Computed values

We ran HSE06 hybrid DFT on zinc titanium nitride (ZnTiN₂) (space group I-42d, no. 122) and found that its calculated smallest direct gap is 3.716 eV and its hole mass (harmonic mean over directions) is 0.921 m_e.

When U2CoC2 (space group I4/mmm) is calculated with DFT (PBEsol), the volume is 13.4 Å³ per atom.

As measured, unstrained ZnSiO3 (ilmenite) has a bulk modulus of 216 GPa (K' assumed 4, static compression XRD). When ZnSiO3 (space group Amm2) (on the lattice of ZnGeO3) is calculated with SOGGA, the bulk modulus is 64 GPa.

When VW₃Se₈ (space group Pmm2, no. 25) is calculated with r2SCAN+D3(BJ), the density of states within about 0.4 eV of the Fermi level is 0.279 states/eV per atom.

When Sc₅Pt₄Sn (space group P4/mmm, no. 123) is calculated with vdW-DF, the density of states within about 0.2 eV of the Fermi level is 0.669 states/eV per atom.

We ran r2SCAN meta-GGA on V₃Si₅C₈ (space group P3m1, no. 156) and found that its volume is 10.9 Å³ per atom.

When Zn₃MnO₄ (space group Pmmm, no. 47) is calculated with PBEsol+SOC, the largest spin moment on one atom is 4.316 μB and the largest orbital moment on one atom, in size is 0.002 μB.

We ran HSE06+D3(BJ) on C38H22 (space group P21/c) (remark: doubtful: the cell isn't fully relaxed) and found that its calculated band gap is 1.89 eV.